3C-silicon carbide (F-43m, #216), Mg_C, charge +4, Mg relaxed off the site, like an interstitial beside a vacancy, no free-carrier scattering by r2SCAN + T-matrix and Boltzmann transport (remark: this method missed its lab check on dopants that give free carriers; the defect's scattering is probably a little low; may not be converged in the phonon mesh) => lattice thermal conductivity at 300 K (1e17 defects/cm³) 501 W/(m K), lattice thermal conductivity at 300 K (1e18 defects/cm³) 472 W/(m K), lattice thermal conductivity at 300 K (1e19 defects/cm³) 362 W/(m K), lattice thermal conductivity at 300 K (1e20 defects/cm³) 184 W/(m K)